compound & space group & system & method & result \\
\hline
K$_{3}$In$_{2}$Br$_{5}$ (potassium indium bromide) & I4/mmm, no. 139 & +1.12% shear strain between [110] and [001] & BLYP & E$_{strain}$ 0.082 meV per atom; σ$_{shear}$ 0.060 GPa \\
SrBi$_{2}$S$_{6}$ (strontium bismuth sulfide) & P$\bar{3}$1m, no. 162 & +2% uniaxial strain along [1-100] & DFT-r2SCAN & E$_{strain}$ 1.035 meV per atom; uniaxial normal stress (compression negative) 0.559 GPa \\